Computed values

formula	symmetry	functional	result
CdBr₂·2H₂O	C2/m	r2SCAN + spin-orbit coupling	valence spin splitting 0.00 meV; valence spin splitting coefficient α 0.00 eV Å; conduction spin splitting 0.00 meV; conduction spin splitting coefficient α 0.00 eV Å
C10H6N4O5Zn	P-1	r2SCAN + spin-orbit coupling	valence spin splitting 0.00 meV; valence spin splitting coefficient α 0.00 eV Å; conduction spin splitting 0.00 meV; conduction spin splitting coefficient α 0.00 eV Å
HfPbS₃	Pnma	r2SCAN + spin-orbit coupling	valence spin splitting 0.00 meV; valence spin splitting coefficient α 0.00 eV Å; conduction spin splitting 0.00 meV; conduction spin splitting coefficient α 0.00 eV Å
K₃HF₂	Immm	r2SCAN + spin-orbit coupling	valence spin splitting 0.00 meV; valence spin splitting coefficient α 0.00 eV Å; conduction spin splitting 0.00 meV; conduction spin splitting coefficient α 0.00 eV Å
NaCd2ScF8	Cmmm	r2SCAN + spin-orbit coupling	valence spin splitting 0.00 meV; valence spin splitting coefficient α 0.00 eV Å; conduction spin splitting 0.00 meV; conduction spin splitting coefficient α 0.00 eV Å
Ir₂CaAs₂	P3₂21	r2SCAN + spin-orbit coupling	valence spin splitting 110 meV; conduction spin splitting 110 meV; conduction spin splitting coefficient α 0.75 eV Å
Na3O(OH)	Ima2	r2SCAN + spin-orbit coupling	valence spin splitting 2 meV; conduction spin splitting 0.00 meV
CrLiO₃F	C2/m	r2SCAN + spin-orbit coupling	valence spin splitting 0.00 meV; valence spin splitting coefficient α 0.00 eV Å; conduction spin splitting 0.00 meV; conduction spin splitting coefficient α 0.00 eV Å
CuCaAsO₄	Imma	r2SCAN + spin-orbit coupling	valence spin splitting 0.00 meV; valence spin splitting coefficient α 0.00 eV Å; conduction spin splitting 0.00 meV; conduction spin splitting coefficient α 0.00 eV Å
ULa₂Sr₃As₆	C2/m	r2SCAN + spin-orbit coupling	valence spin splitting 0.00 meV; valence spin splitting coefficient α 0.00 eV Å; conduction spin splitting 0.00 meV; conduction spin splitting coefficient α 0.00 eV Å
C₅H₅BBrNO₂	P2₁/c	r2SCAN + spin-orbit coupling	valence spin splitting 0.00 meV; valence spin splitting coefficient α 0.00 eV Å; conduction spin splitting 0.00 meV; conduction spin splitting coefficient α 0.00 eV Å
Tl2TeI6	P21/c	r2SCAN + spin-orbit coupling	valence spin splitting 0.00 meV; valence spin splitting coefficient α 0.00 eV Å; conduction spin splitting 0.00 meV; conduction spin splitting coefficient α 0.00 eV Å
C21H15FO	C2	r2SCAN + spin-orbit coupling	valence spin splitting 0.00 meV; conduction spin splitting 0.00 meV
Th3AsN3	R-3	r2SCAN + spin-orbit coupling	valence spin splitting 0.00 meV; valence spin splitting coefficient α 0.00 eV Å; conduction spin splitting 0.00 meV; conduction spin splitting coefficient α 0.00 eV Å
Li₃N₂H₁₆B₃	P2₁	r2SCAN + spin-orbit coupling	valence spin splitting 0.00 meV; conduction spin splitting 0.00 meV
Bi₂Ge₃Te₆	R3̄m	r2SCAN + spin-orbit coupling	valence spin splitting 0.00 meV; valence spin splitting coefficient α 0.00 eV Å; conduction spin splitting 0.00 meV; conduction spin splitting coefficient α 0.00 eV Å
Na2Ge2Se5	Pna21	r2SCAN + spin-orbit coupling	valence spin splitting 0.00 meV; conduction spin splitting 0.00 meV; conduction spin splitting coefficient α 0.08 eV Å
Ba₄NaB₁₀O₁₈ClF₂	P2₁/c	r2SCAN + spin-orbit coupling	valence spin splitting 0.00 meV; valence spin splitting coefficient α 0.00 eV Å; conduction spin splitting 0.00 meV; conduction spin splitting coefficient α 0.00 eV Å
LiAlSeS	Cc	r2SCAN + spin-orbit coupling	valence spin splitting 5 meV; valence spin splitting coefficient α 0.11 eV Å; conduction spin splitting 0.00 meV
C₁₇H₁₃FN₂OS	P1̄	r2SCAN + spin-orbit coupling	valence spin splitting 0.00 meV; valence spin splitting coefficient α 0.00 eV Å; conduction spin splitting 0.00 meV; conduction spin splitting coefficient α 0.00 eV Å
Rb2CaV2O7	P21/c	r2SCAN + spin-orbit coupling	valence spin splitting 0.00 meV; valence spin splitting coefficient α 0.00 eV Å; conduction spin splitting 0.00 meV; conduction spin splitting coefficient α 0.00 eV Å
MgCaBaCl₆	P3̄1c	r2SCAN + spin-orbit coupling	valence spin splitting 0.00 meV; valence spin splitting coefficient α 0.00 eV Å; conduction spin splitting 0.00 meV; conduction spin splitting coefficient α 0.00 eV Å
CsAg2YBr6	R3	r2SCAN + spin-orbit coupling	valence spin splitting 41 meV; conduction spin splitting 0.00 meV
ScRbSiSe₄	P2₁/m	r2SCAN + spin-orbit coupling	valence spin splitting 0.00 meV; valence spin splitting coefficient α 0.00 eV Å; conduction spin splitting 0.00 meV; conduction spin splitting coefficient α 0.00 eV Å